Simulation summary

With r2SCAN meta-GGA, we obtain for KNd(NH2)4 (C2/c) a nearest neighbours (N–H) of 1.02 Å, a nearest neighbours (Nd–N) of 2.45 Å and a nearest neighbours (K–N) of 2.89 Å.

With r²SCAN+rVV10, we obtain for La(OH)Br2 (No. 11) an electrons per atom (filled shells, La 5d) of 1.2, a band centre from the valence band top (filled shells, La 5d) of -2.20 eV, an electrons per atom (filled shells, La 4f) of 0.2, a band centre from the valence band top (filled shells, La 4f) of -1.49 eV, an electrons per atom (filled shells, O 2p) of 4.8 and a band centre from the valence band top (filled shells, O 2p) of -2.66 eV.

With r2SCAN meta-GGA, we obtain for ScNi4Ga (No. 216) a shear modulus of 61.9 GPa, a Young's modulus of 166 GPa, a Poisson ratio of 0.34, a density of 7.71 g/cm³, a hydrostatic bulk modulus of 171 GPa and a universal anisotropy index of 0.27.

With r2SCAN meta-GGA, we obtain for Ba2NiZn3Ge4 (No. 115) a formation energy of -0.38 eV per atom.

With r2SCAN meta-GGA, we obtain for Rb2Ti6O13 (No. 12) an electrons per atom (filled shells, Rb 4p) of 6.0, a band centre from the valence band top (filled shells, Rb 4p) of -8.35 eV, an electrons per atom (filled shells, Ti 3d) of 2.0, a band centre from the valence band top (filled shells, Ti 3d) of -2.96 eV, an electrons per atom (filled shells, O 2p) of 4.9 and a band centre from the valence band top (filled shells, O 2p) of -2.16 eV.

Calculations on BaAu2GeSe3S (No. 1) with r²SCAN + SOC yield a r2SCAN gap with the coupling of 0.79 eV.

With r2SCAN meta-GGA, we obtain for ScMnRu2 (P4/mmm) a reflectance (450 nm) of 50 %, a reflectance (550 nm) of 50 %, a reflectance (633 nm) of 54 % and a reflectance (650 nm) of 56 %.

With r2SCAN meta-GGA, we obtain for skutterudite Rh2Ge3S3 a formation energy of -0.61 eV per atom.

Calculations on InGa14Bi (No. 38) with r2SCAN meta-GGA yield a plasma frequency of 6.10 eV, a rms Fermi velocity of 8.62 ×10⁵ m/s, a resistivity times mean free path of 12.3 ×10⁻¹⁶ Ω m², a lowest plasma frequency of 5.86 eV, a highest plasma frequency of 6.45 eV and a resistivity times mean free path along best axis of 11.0 ×10⁻¹⁶ Ω m².

Calculations on Ca3RhN3 (No. 176) with r2SCAN meta-GGA yield a permittivity at 633 nm (ε1) of 8.3 and a permittivity at 633 nm (ε2) of 1.4.

Calculations on K3VTe4 (No. 217) with r²SCAN+rVV10 shifted to the HSE06 gap yield a direct absorption at 589 nm of 25 per μm and an efficiency of an ideal solar cell 0.5 μm thick by direct absorption of 32.9 %.

Calculations on K3NiPd3O8 (No. 12) with r²SCAN+U yield a distance to the next valence band of its spin of 0.10 eV.

With r2SCAN meta-GGA, we obtain for Zn5GaAl6 (C2/m) a permittivity at 633 nm (ε1) of -30 and a permittivity at 633 nm (ε2) of 38.

With r2SCAN meta-GGA, we obtain for K2MgPb (No. 63) a field gradient Vzz (K) of -1.03 ×10²¹ V/m², a field gradient's asymmetry (K) of 0.51, a quadrupole coupling size (K) of 1.50 MHz, a highest NQR line (K) of 0.784 MHz, a field gradient Vzz (Mg) of -3.67 ×10²¹ V/m² and a field gradient's asymmetry (Mg) of 0.08.

With r2SCAN meta-GGA, we obtain for LiPu4Tl5 (P4/mmm) a states at Fermi level with spin-orbit coupling of 0.92 per eV per atom.

Calculations on BaLaGaSe4 (No. 11) with r²SCAN+rVV10 yield a density of 5.46 g/cm³.

Calculations on ErMn2Si2 (I4/mmm) with r2SCAN meta-GGA yield a mean interband ε2 from 800 to 2500 nm of 27.

With r2SCAN meta-GGA, we obtain for Heusler Pd2TiAl (No. 225) a permittivity at 633 nm (ε1) of 1.9 and a permittivity at 633 nm (ε2) of 15.

With r2SCAN meta-GGA, we obtain for Zr2ZnB2 (No. 65) a volume of 13.6 Å³ per atom.

Calculations on Sc2CuZn (No. 123) with r2SCAN meta-GGA yield a mean Bader charge (Sc) of 1.48 e, a mean Bader charge (Cu) of -1.58 e and a mean Bader charge (Zn) of -1.38 e.

Calculations on Ti5Ir6Ga (No. 71) with r2SCAN meta-GGA yield a density of 13.8 g/cm³.

With r2SCAN meta-GGA, we obtain for ScTi2Cu6 (R-3m) a resistivity times mean free path along worst axis of 13.9 ×10⁻¹⁶ Ω m².

Calculations on Sr5Ga2Sn (No. 140) with r2SCAN meta-GGA yield an electrons per atom (filled shells, Sn 5p) of 4.3 and a band centre from the Fermi level (filled shells, Sn 5p) of -1.32 eV.

With r2SCAN meta-GGA, we obtain for MgTa2Pd9 (No. 123) a mean Bader basin volume (Mg) of 5.6 Å³, a mean Bader basin volume (Ta) of 12.9 Å³ and a mean Bader basin volume (Pd) of 16.8 Å³.

Calculations on CaZrO3 (No. 63) with r2SCAN meta-GGA yield an electron effective mass of 0.83 electron masses.

Calculations on MgSbH (P2/m) with r2SCAN meta-GGA yield a formation energy of -0.21 eV per atom.

Calculations on CsAgP2O6 (No. 14) with r2SCAN meta-GGA yield an elastic constant (C46) of 3.4 GPa.

Calculations on Sr2Ag (No. 12) with r2SCAN meta-GGA yield a mean Bader basin volume (Sr) of 36.2 Å³ and a mean Bader basin volume (Ag) of 49.5 Å³.

With r²SCAN+rVV10 shifted to the HSE06 gap, we obtain for Suzuki-phase Na6MgBr8 a refractive index at long wavelengths of 1.70, an electronic permittivity of 2.88, a refractive index at 589 nm of 1.72, a Abbe number of 37, an onset of direct absorption at 1 per μm of 5.55 eV and a calculated onset above band gap of 0.01 eV.

With r2SCAN meta-GGA, we obtain for AuTi4N3 (P63/mmc) an interband ε2 (0.5 eV) of 89, an interband ε2 (0.75 eV) of 80, an interband ε2 (1 eV) of 53, an interband ε2 (1.25 eV) of 40, an interband ε2 (1.5 eV) of 31 and an interband ε2 (2 eV) of 21.

With r²SCAN+rVV10, we obtain for C7H7BO3 (No. 15) a calculated least direct gap of 3.39 eV.

Calculations on Ti4Ir3 (No. 2) with r2SCAN meta-GGA yield a plasma frequency of 2.58 eV, a rms Fermi velocity of 2.65 ×10⁵ m/s, a resistivity times mean free path of 22.1 ×10⁻¹⁶ Ω m², a lowest plasma frequency of 2.40 eV, a highest plasma frequency of 2.81 eV and a resistivity times mean free path along best axis of 19.5 ×10⁻¹⁶ Ω m².